Calculated properties

Compound, Symmetry, Functional, Result
tetragonal AuNa2O2, "I4/mmm, tetragonal", DFT (r2SCAN), net spin moment 0.19 Bohr magnetons per atom
orthorhombic Hg2MoO6Se, "Pbcm, orthorhombic", hybrid DFT (HSE06), theoretical lowest direct bandgap 3.16 eV; theoretical E_gap with SO coupling 3.07 eV; theoretical Eg^dir (with SOC) 3.16 eV